DFT results

With vdW-DF2, we obtain for ReO3Me adsorbed on bare Cu(111) (coverage 1.14 per nm², intact) a shortest bond from adsorbate O to surface Cu of 2.08 angstrom.